formula; space group; system; method; result
CdTh₅S₄; R3̄m, no. 166; -; HSE06; calculated bandgap energy 0.00 eV
Mn₅ZnN₂; Cmmm, no. 65; (010) facet; r2SCAN; work function φ 3.68 eV